First-principles data

| Formula | Space group | Method | Result |
|---|---|---|---|
| SnGe₉Si₂ | P3m1, trigonal | PET-MAD-S 1.6 (machine-learned potential) | elastic stiffness coefficient c44 31.64 GPa; ν_VRH 0.248; Vickers hardness predicted by an empirical model 5.747 GPa; polycrystalline longitudinal sound velocity 4.814 km/s; polycrystalline transverse sound velocity 2.786 km/s; Debye temperature (elastic) 322.0 K |
| HgNiF₆ | R3̄, rhombohedral | PET-OMat-S (machine-learned potential) | elastic stiffness coefficient c44 16.22 GPa; ν_VRH 0.379; polycrystalline longitudinal sound velocity 2.473 km/s; polycrystalline transverse sound velocity 1.092 km/s; Debye temperature (elastic) 153.7 K |
| Cd₃Hg₂S₄Se | R3m, rhombohedral | Stillinger-Weber (force field) | elastic stiffness coefficient c44 28.54 GPa; ν_VRH 0.277; polycrystalline longitudinal sound velocity 4.101 km/s; polycrystalline transverse sound velocity 2.277 km/s; Debye temperature (elastic) 256.5 K |
| SnHf₂As₃ | P4̄m2, tetragonal | SevenNet-0 (machine-learned potential) | elastic stiffness coefficient c44 5.74 GPa; ν_VRH 0.415; polycrystalline longitudinal sound velocity 3.798 km/s; polycrystalline transverse sound velocity 1.448 km/s; Debye temperature (elastic) 179.4 K |
| Pt₃CaP | I4mm, tetragonal | MACE-MPA-0 (machine-learned potential) | elastic stiffness coefficient c44 39.67 GPa; ν_VRH 0.370; polycrystalline longitudinal sound velocity 3.874 km/s; polycrystalline transverse sound velocity 1.761 km/s; Debye temperature (elastic) 226.2 K |
| InNiRuSc | F4̄3m, cubic | DFT (PBEsol) | elastic stiffness coefficient c44 81.44 GPa; ν_VRH 0.319; polycrystalline longitudinal sound velocity 5.285 km/s; polycrystalline transverse sound velocity 2.727 km/s; Debye temperature (elastic) 364.9 K |
| In3Al2As3Bi2 | R3m | DFT (PBEsol) | elastic stiffness coefficient c44 19.57 GPa; ν_VRH 0.295; polycrystalline longitudinal sound velocity 3.717 km/s; polycrystalline transverse sound velocity 2.004 km/s; Debye temperature (elastic) 215.3 K |
| YLiTe₂ | P4/mmm, tetragonal | PET-MAD-S 1.6 (machine-learned potential) | elastic stiffness coefficient c44 19.73 GPa; ν_VRH 0.243; polycrystalline longitudinal sound velocity 4.012 km/s; polycrystalline transverse sound velocity 2.336 km/s; Debye temperature (elastic) 251.7 K |